First-principles data

Ni(CO)4 adsorbed on Al/Ni-terminated NiAl(110) precovered with 4.3 C2H5 per nm², 0.94 nm² cell / r²SCAN+rVV10//rev-vdW-DF2 (remark: the same calculation in rev-vdW-DF2 missed its lab check on clean surfaces) / surface binding energy of the adsorbate, E_b (negative if bound) -0.58 eV
SiF4 at the H-terminated 4H-SiC(0001) surface, one H atom per topmost Si, molecular adsorption, coverage 1.02 nm⁻² / HSE06-D3//r²SCAN+rVV10 (remark: not checked against measurements) / adsorption energy, negative when adsorption is favourable -0.23 eV